First-principles data

ScInN2 in P-4m2, +1.5% [001] uniaxial strain; rSCAN; V/N 15.1 Å3/atom
NbRhIr2 in P4/mmm, keeping the NbRhCo2 lattice; DFT-HSE06; calculated E_gap 0.00 eV